gaseous Ga(allyl), name: (allyl)gallium
functional: G0W0@ωB97X-D3(BJ)//ωB97X-D3(BJ)
binding energy of occupied level 1, counted from the highest, with levels of like energy grouped: 7.9 eV

gaseous V(OH)3, name: trihydroxovanadium
functional: G0W0@ωB97X-D3(BJ)//ωB97X-D3(BJ)
remark: not checked against measurements
binding energy of occupied level 1, counted from the highest, with levels of like energy grouped: 8.6 eV
binding energy of occupied level 2, counted from the highest, with levels of like energy grouped: 9.0 eV
binding energy of occupied level 3, counted from the highest, with levels of like energy grouped: 11.2 eV
binding energy of occupied level 4, counted from the highest, with levels of like energy grouped: 11.9 eV
binding energy of occupied level 5, counted from the highest, with levels of like energy grouped: 12.3 eV
binding energy of occupied level 6, counted from the highest, with levels of like energy grouped: 12.7 eV

gaseous GaMe2(AsH3), name: (arsine)dimethylgallium
functional: G0W0@ωB97X-D3(BJ)//ωB97X-D3(BJ)
remark: not checked against measurements
binding energy of occupied level 1, counted from the highest, with levels of like energy grouped: 6.3 eV
binding energy of occupied level 2, counted from the highest, with levels of like energy grouped: 9.2 eV
binding energy of occupied level 3, counted from the highest, with levels of like energy grouped: 9.6 eV
binding energy of occupied level 4, counted from the highest, with levels of like energy grouped: 10.3 eV
binding energy of occupied level 5, counted from the highest, with levels of like energy grouped: 10.5 eV
binding energy of occupied level 6, counted from the highest, with levels of like energy grouped: 13.3 eV

gaseous SiHMe(OEt), name: ethoxohydrido(methyl)silicon
functional: G0W0@ωB97X-D3(BJ)//ωB97X-D3(BJ)
remark: not checked against measurements
binding energy of occupied level 1, counted from the highest, with levels of like energy grouped: 7.8 eV
binding energy of occupied level 2, counted from the highest, with levels of like energy grouped: 10.9 eV
binding energy of occupied level 3, counted from the highest, with levels of like energy grouped: 11.2 eV
binding energy of occupied level 4, counted from the highest, with levels of like energy grouped: 11.3 eV
binding energy of occupied level 5, counted from the highest, with levels of like energy grouped: 11.7 eV
binding energy of occupied level 6, counted from the highest, with levels of like energy grouped: 11.9 eV

gaseous MoF6, name: molybdenum hexafluoride
functional: G0W0@ωB97X-D3(BJ)//ωB97X-D3(BJ)
remark: not checked against measurements
binding energy of occupied level 1, counted from the highest, with levels of like energy grouped: 15.5 eV
binding energy of occupied level 2, counted from the highest, with levels of like energy grouped: 16.2 eV
binding energy of occupied level 3, counted from the highest, with levels of like energy grouped: 16.9 eV
binding energy of occupied level 4, counted from the highest, with levels of like energy grouped: 18.0 eV
binding energy of occupied level 5, counted from the highest, with levels of like energy grouped: 18.8 eV
binding energy of occupied level 6, counted from the highest, with levels of like energy grouped: 19.7 eV

gaseous Si(SiCl3), name: (trichlorosilyl)silicon
functional: G0W0@ωB97X-D3(BJ)//ωB97X-D3(BJ)
remark: not checked against measurements
binding energy of occupied level 1, counted from the highest, with levels of like energy grouped: 7.9 eV
binding energy of occupied level 2, counted from the highest, with levels of like energy grouped: 9.4 eV
binding energy of occupied level 3, counted from the highest, with levels of like energy grouped: 9.7 eV
binding energy of occupied level 4, counted from the highest, with levels of like energy grouped: 11.9 eV
binding energy of occupied level 5, counted from the highest, with levels of like energy grouped: 12.1 eV
binding energy of occupied level 6, counted from the highest, with levels of like energy grouped: 12.3 eV

gaseous Co(vtms)(CO)(NO), name: carbonyl(nitrosyl)(vinyltrimethylsilane)cobalt
functional: G0W0@ωB97X-D3(BJ)//ωB97X-D3(BJ)
remark: not checked against measurements; spin-contaminated
binding energy of occupied level 1, counted from the highest, with levels of like energy grouped: 8.0 eV
binding energy of occupied level 2, counted from the highest, with levels of like energy grouped: 8.0 eV
binding energy of occupied level 3, counted from the highest, with levels of like energy grouped: 8.3 eV
binding energy of occupied level 4, counted from the highest, with levels of like energy grouped: 8.8 eV
binding energy of occupied level 5, counted from the highest, with levels of like energy grouped: 8.9 eV
binding energy of occupied level 6, counted from the highest, with levels of like energy grouped: 9.1 eV

gaseous InMeF(dmp), name: (3-dimethylaminopropyl)fluoro(methyl)indium
functional: G0W0@ωB97X-D3(BJ)//ωB97X-D3(BJ)
binding energy of occupied level 1, counted from the highest, with levels of like energy grouped: 8.9 eV

gaseous TeH(NEtMe), name: (ethylmethylamido)hydridotellurium
functional: G0W0@ωB97X-D3(BJ)//ωB97X-D3(BJ)
binding energy of occupied level 1, counted from the highest, with levels of like energy grouped: 8.2 eV

gaseous WCl5(SMe2), name: pentachloro(dimethyl sulfide)tungsten
functional: G0W0@ωB97X-D3(BJ)//ωB97X-D3(BJ)
remark: not checked against measurements
binding energy of occupied level 1, counted from the highest, with levels of like energy grouped: 8.3 eV
binding energy of occupied level 2, counted from the highest, with levels of like energy grouped: 10.5 eV
binding energy of occupied level 3, counted from the highest, with levels of like energy grouped: 10.6 eV
binding energy of occupied level 4, counted from the highest, with levels of like energy grouped: 11.1 eV
binding energy of occupied level 5, counted from the highest, with levels of like energy grouped: 11.3 eV
binding energy of occupied level 6, counted from the highest, with levels of like energy grouped: 11.7 eV

gaseous CuF(vtms), name: fluoro(vinyltrimethylsilane)copper
functional: G0W0@ωB97X-D3(BJ)//ωB97X-D3(BJ)
remark: not checked against measurements
binding energy of occupied level 1, counted from the highest, with levels of like energy grouped: 9.3 eV
binding energy of occupied level 2, counted from the highest, with levels of like energy grouped: 9.8 eV
binding energy of occupied level 3, counted from the highest, with levels of like energy grouped: 9.9 eV
binding energy of occupied level 4, counted from the highest, with levels of like energy grouped: 10.5 eV
binding energy of occupied level 5, counted from the highest, with levels of like energy grouped: 10.6 eV
binding energy of occupied level 6, counted from the highest, with levels of like energy grouped: 11.0 eV

gaseous Hf(vinyl)Cl3, name: trichloro(vinyl)hafnium
functional: G0W0@ωB97X-D3(BJ)//ωB97X-D3(BJ)
remark: not checked against measurements
binding energy of occupied level 1, counted from the highest, with levels of like energy grouped: 10.7 eV
binding energy of occupied level 2, counted from the highest, with levels of like energy grouped: 10.8 eV
binding energy of occupied level 3, counted from the highest, with levels of like energy grouped: 11.9 eV
binding energy of occupied level 4, counted from the highest, with levels of like energy grouped: 12.3 eV
binding energy of occupied level 5, counted from the highest, with levels of like energy grouped: 12.7 eV
binding energy of occupied level 6, counted from the highest, with levels of like energy grouped: 13.3 eV

gaseous ScCl3(thf), name: trichloro(tetrahydrofuran)scandium
functional: G0W0@ωB97X-D3(BJ)//ωB97X-D3(BJ)
remark: not checked against measurements
binding energy of occupied level 1, counted from the highest, with levels of like energy grouped: 10.9 eV
binding energy of occupied level 2, counted from the highest, with levels of like energy grouped: 11.3 eV
binding energy of occupied level 3, counted from the highest, with levels of like energy grouped: 11.5 eV
binding energy of occupied level 4, counted from the highest, with levels of like energy grouped: 12.0 eV
binding energy of occupied level 5, counted from the highest, with levels of like energy grouped: 12.0 eV
binding energy of occupied level 6, counted from the highest, with levels of like energy grouped: 12.3 eV

gaseous Sn(NH2)4, name: tetraamidotin
functional: G0W0@ωB97X-D3(BJ)//ωB97X-D3(BJ)
binding energy of occupied level 1, counted from the highest, with levels of like energy grouped: 9.4 eV

gaseous Y(OH)3, name: trihydroxoyttrium
functional: G0W0@ωB97X-D3(BJ)//ωB97X-D3(BJ)
remark: not checked against measurements
binding energy of occupied level 1, counted from the highest, with levels of like energy grouped: 10.7 eV
binding energy of occupied level 2, counted from the highest, with levels of like energy grouped: 11.1 eV
binding energy of occupied level 3, counted from the highest, with levels of like energy grouped: 15.2 eV
binding energy of occupied level 4, counted from the highest, with levels of like energy grouped: 15.9 eV
binding energy of occupied level 5, counted from the highest, with levels of like energy grouped: 28.5 eV
binding energy of occupied level 6, counted from the highest, with levels of like energy grouped: 29.3 eV

gaseous TeCl(SMe), name: chloro(methanethiolato)tellurium
functional: G0W0@ωB97X-D3(BJ)//ωB97X-D3(BJ)
binding energy of occupied level 1, counted from the highest, with levels of like energy grouped: 8.5 eV